{"formula": "Sn2CoZr6", "sg": "P-62m", "xc": "DFT (r2SCAN)", "ρ_calc [g/cm^3]": 7.27, "energy relative to competing phases [meV atom⁻¹]": 0, "cohesive energy [eV per atom]": 5.49, "density of states at the Fermi level [per eV per atom]": 0.92}
{"formula": "V7Nb2Ta2Ge", "sg": "P-3m1", "xc": "DFT-PBEsol", "ρ_calc [g/cm^3]": 9.23, "energy relative to competing phases [meV atom⁻¹]": -5, "density of states at the Fermi level [per eV per atom]": 0.81}
{"formula": "layered perovskite Ti4La4BaO15", "xc": "DFT (r2SCAN)", "G-modulus [GPa]": 83, "Young's modulus [GPa]": 213}
{"formula": "BiZnCu2PdNa", "sg": "Cm", "xc": "DFT (r2SCAN)", "ρ_calc [g/cm^3]": 8.83, "energy relative to competing phases [meV atom⁻¹]": 172, "cohesive energy [eV per atom]": 2.94, "density of states at the Fermi level [per eV per atom]": 0.181}
{"formula": "Hg2TlCl5", "sg": "P2_1/m", "case": "(10-2) face", "xc": "r2SCAN+rVV10", "surface energy per unit area [J m⁻²]": 0.23}
{"formula": "Pb2ZrTiO6", "sg": "R3m", "xc": "hybrid DFT (HSE06)", "remark": "with spin-orbit coupling", "energy relative to competing phases [meV atom⁻¹]": 53}
{"formula": "V5Si3", "sg": "I4/mcm", "case": "spin-orbit: if heavy", "xc": "anisotropic Eliashberg theory in r2SCAN", "anisotropic Eliashberg Tc (r2SCAN, with any spin-orbit correction) [K]": 0.3}
{"formula": "NiCdO2", "sg": "R-3m", "xc": "r2SCAN+U", "incompressibility [GPa]": 176}
{"formula": "PbSe4", "sg": "P1", "xc": "r2SCAN+rVV10", "G-modulus [GPa]": 11, "Young's modulus [GPa]": 27}
{"formula": "ordered CsIn0.5Ga0.5Te2", "sg": "I-42m", "xc": "r2SCAN+rVV10", "magnetic moment per atom [Bohr magnetons per atom]": 0.00}
{"formula": "Cu2Zn3As3O12", "sg": "C2/c", "case": "temperature: 300", "xc": "Boltzmann equation in r2SCAN+U", "average frequency-normalised phonon broadening at 300 K at the r2SCAN+U level [%]": 3.2, "fraction of the lattice thermal conductivity from wave-like tunneling at 300 K in r2SCAN with a Hubbard U correction [%]": 25}
{"formula": "InSiSe3", "sg": "R-3", "xc": "r2SCAN+rVV10", "ΔHf [eV per atom]": -0.62}
{"formula": "Be2Au", "sg": "I4/mmm", "case": "(110) face", "xc": "DFT-PBEsol", "surface energy per unit area [J m⁻²]": 1.22}
{"formula": "TaNiB2", "sg": "Pnma", "xc": "DFT-PBEsol", "G-modulus [GPa]": 188, "Young's modulus [GPa]": 466}
{"formula": "OsRuW", "sg": "Cmcm", "case": "nonmagnetic calculation", "xc": "DFT (r2SCAN)", "cell volume per atom [A^3/atom]": 14.5}
{"formula": "ordered In1.5Al0.5S3", "sg": "R3", "xc": "hybrid DFT (HSE06)", "theoretical lowest direct bandgap [eV]": 2.07}
{"formula": "SnIn3O6", "sg": "R-3", "case": "(21-34) face", "xc": "DFT (r2SCAN)", "workfunction [eV]": 4.19}
{"formula": "Pt3Ca2O8", "sg": "R-3m", "case": "temperature: 300, mass of: Pt, mass: 75.0", "xc": "Boltzmann equation in PET-MAD, on a structure that the potential relaxed and DFT didn't, with Pt's mass set to 75", "orientationally averaged κph at T = 300 K from the BTE with a machine-learned force field and an artificial mass for one element [W m⁻¹ K⁻¹]": 22.99, "largest principal value of the MLIP-BTE lattice thermal conductivity tensor at 300 K after mass substitution on one element [W m⁻¹ K⁻¹]": 27.08, "lattice thermal conductivity along the least conductive direction at 300 K (BTE, machine-learned potential, atomic mass of one element changed) [W m⁻¹ K⁻¹]": 14.79, "MLIP-BTE phonon thermal conductivity anisotropy factor (highest/lowest direction) at 300 K with one element's atomic mass modified": 1.83, "directionally averaged lattice thermal conductivity of the isotopically pure crystal at 300 K from the Boltzmann transport equation using a machine-learned interatomic potential, with a modified mass for one element [W m⁻¹ K⁻¹]": 23.21, "average fractional linewidth Γ/ω at T = 300 K from the ML-potential phonon BTE with a fictitious mass for one atomic species [%]": 0.70}
{"formula": "GaGeSe", "sg": "P3m1", "xc": "HSE06 with spin-orbit coupling where it matters", "average electron effective mass [m_0]": 0.13}
{"formula": "CuFeSc2", "sg": "Fm-3m", "case": "(110) face", "xc": "DFT (r2SCAN)", "workfunction [eV]": 3.73}
{"formula": "MgBeMo3O8", "sg": "P3m1", "case": "temperature: 300", "xc": "Boltzmann equation in r2SCAN", "average κL (r2SCAN, 300 K) [W m⁻¹ K⁻¹]": 18.1, "smallest principal value of the lattice thermal conductivity tensor at 300 K from the Boltzmann transport equation with r²SCAN [W m⁻¹ K⁻¹]": 14.23, "lattice thermal conductivity anisotropy ratio κ_max/κ_min at 300 K (BTE, r2SCAN)": 1.41, "mean phonon Γ/ω at 300 K (r2SCAN BTE) [%]": 0.76, "off-diagonal share of the lattice thermal conductivity at 300 K from r2SCAN Boltzmann transport [%]": 1.16}
{"formula": "Y7LaSr8Te4S12", "sg": "R3m", "xc": "DFT-PBEsol", "incompressibility [GPa]": 67}
{"formula": "Mo4TiCdCs2O16", "sg": "P-1", "xc": "DFT (r2SCAN)", "ρ_calc [g/cm^3]": 3.78, "energy relative to competing phases [meV atom⁻¹]": 12, "cohesive energy [eV per atom]": 5.41}
{"formula": "Ga2CoMg", "sg": "I4/mmm", "xc": "r2SCAN+rVV10", "a* − b*": 7.0}